Simulation summary

Formula & Space group & System & Method & Average DOS within approximately ±0.2 eV of the Fermi level [states/eV per atom] \\
\hline
W2Cr & Cmcm & (001) surface, 6.5 Å film & DFT (PBEsol) & 1.021 \\
Cu$_4$HfY & P4/mmm, #123 & (110) surface, film 9.4 angstroms in thickness & DFT (PBEsol) & 0.623 \\
Ti5Ru4Cu & P4/m & (110) surface, 14.4 Å film & HISS & 0.444 \\
Zn$_2$Ag$_2$Ba & I4/mmm, #139 & - & DFT-LDA & 0.449 \\